Calculated properties

When an As vacancy near the interface of In0.5Ga0.5P strained in-plane to the GaAs(001) lattice (7.7 Å deep in GaAs, measured from interface 1, 4-fold coordinated by Ga) is calculated with HSE06 hybrid DFT (remark: one site in one model; a metastable level; this method missed its lab check; includes rebonding), the ET,vert(0→-1) − EV(GaAs) is 1.11 eV, the E_rel (q: 0 → -1, after the vertical transition) is 0.50 eV, the ET,vert(-1→0) − EV(GaAs) is 0.12 eV, the E_rel (q: -1 → 0, after the vertical transition) is 0.50 eV and the mass-weighted distortion ΔQ (0/-1) is 11.7 amu^½ Å.
When Sb_Si-C_i in c-Si (net spin moment: 1 μB for charge 0, 0 μB for charge -1) is calculated with DD-r2SCAN (remark: such values missed their lab check), the lattice relaxation energy in charge state 0, starting from the relaxed structure of charge state -1 is 0.19 eV, the Huang–Rhys factor on the q = 0 potential energy surface, starting from the q = -1 structure is 15, the effective vibrational energy ħΩ of the charge 0 state along the 0/-1 configuration coordinate is 13 meV, the lattice relaxation energy in charge state -1, starting from the relaxed structure of charge state 0 is 0.16 eV, the Huang–Rhys factor on the q = -1 potential energy surface, starting from the q = 0 structure is 11 and the effective vibrational energy ħΩ of the charge -1 state along the 0/-1 configuration coordinate is 15 meV.
We ran PBE0-D3(BJ)/SMD//B3LYP-D4 on the oxidation of the Si-C linkage of the cluster Si(OSiH3)2(OH)-CH3, modelling a low-dielectric-constant organosilicate, by aqueous H2O2 in the presence of F⁻ (microsolvated by 3 additional waters, 1 M etchant with its components preassociated, oxidation via a stepwise route) (remark: this method missed its lab check; in ωB97M-V/SMD it lies below a neighboring minimum, so is no barrier from that side) and found that its G_rel of the Si–O bond-forming, H-transfer transition state TS1 (25 °C, zero at separated reactants) is 75.1 kJ/mol.
We ran HSE06 on r2SCAN geometries on an In atom (bonded to 6 O at 2.12 to 2.36 Å) in amorphous In-Ga-Zn oxide (In:Ga:Zn = 1:1:2) (defect-free, quenched sample 8) (remark: such values missed their lab check, which had only other elements; a learned potential made the glass; the sign means little, as η is near 1) and found that its C_Q(¹¹⁵In) is -168 MHz.